r2SCAN meta-GGA run on tetragonal Na4Br3I (space group I-42m, No. 121) finished: volume per atom = 37.1 Å³/atom
DFT (PBEsol) run on hexagonal elemental rhodium (space group P6_3/mmc, No. 194), +2% (0001) biaxial strain finished: ρ_ph(300 K) in the ab plane = 9.186 μΩ-cm, c-axis electron-phonon resistivity at 300 K = 8.635 μΩ-cm, electron-phonon coupling constant λ = 0.456, mean free path of electrons at 300 K = 5.120 nm; vs lab value: unstrained Rh (Fm-3m): resistivity 4.33 μΩ cm (polycrystal, 273 K, wrought metal), electron–phonon coupling constant 0.27 (empirical, from tunnelling, Tc and specific heat); unstrained Rh (phase not stated): resistivity 4.3 μΩ cm (293 K, soft)
HSE06 hybrid DFT run on orthorhombic GaIn3PSb3 (space group Amm2, No. 38) finished: E_f = -0.17 eV per atom
r2SCAN+SOC run on rhombohedral Nb3TiC3 (space group R3m, No. 160) finished: E_f = -0.71 eV per atom
LMBJ run on rhombohedral Zn2Cd3Se2Te3 (space group R3m, No. 160) finished: hole effective mass (harmonic mean over directions) = 0.429 m_0
BEEF-vdW run on TiSiC2 (space group P-4m2) (remark: without LO-TO splitting) finished: highest Γ-point phonon frequency = 747 1/cm
r2SCAN meta-GGA run on trigonal CdTlPCl6 (space group P312, No. 149) finished: E_f = -0.95 eV per atom
MACE-MPA-0 (machine-learned potential) run on monoclinic CsHSe (space group P2_1/m, No. 11) (remark: doubtful: it relaxed to a cell whose proportions differ from the given one's by over 8%) finished: bulk modulus B_0 = 12 GPa
MS-PBEl run on BaSrGa4 (space group F-43m) finished: volume per atom = 23.9 Å³/atom
r2SCAN meta-GGA run on trigonal Ti6N (space group P-31m, No. 162) (remark: without LO-TO splitting) finished: highest Γ-point phonon frequency = 552 1/cm
DFT-LDA run on rhombohedral Ba4N2HI (space group R-3m, No. 166), +0.75% [0001] uniaxial strain finished: theoretical direct gap E_g,dir = 1.155 eV
r2SCAN meta-GGA run on MnP-type tungsten monophosphide finished: electronic DOS in a window of about ±0.2 eV centered on the Fermi energy = 0.357 states/eV per atom